DFT results

Calculations on the Ge–vacancy pair (V_Si–Ge_Si) in elemental silicon-I (charge 0, atom: Si with 4 Si at 2.36 to 3.02 Å, 2.1 Å from the defect) with r2SCAN ΔSCF (remark: such values missed their lab check; the ground state's spin is unsure; one k-point can split like atoms by about 0.3 eV; the frozen core may make Si's shifts 10 to 20% too large) yield an initial-state Si 2p binding-energy shift with respect to the pristine crystal of 0.53 eV.
Calculations on a Si atom (bonded to 3 O at 1.70 to 1.75 Å and 1 Hf at 2.90 Å; 1.4 Å from the defect's centre; 0.6 Å into the amorphous SiO2 from the interface) at an O vacancy (charge -1; spin moment 1 μB; 0.2 Å into the monoclinic HfO2 from the interface) in a stack of m-phase HfO2(001) on an amorphous SiO2 layer with PBEsol ΔSCF on HSE06 geometries (remark: atoms' shifts narrowly missed their lab check; one small model of the interface; the frozen core made Si's shifts 12% too large in test molecules) yield an initial-state component of the Si 2p binding-energy shift, referenced to the average peak position inside the pristine a-SiO2 of -1.14 eV and a Si 2p CLS, screening part (ref. mean line inside defect-free a-SiO2) of -1.24 eV.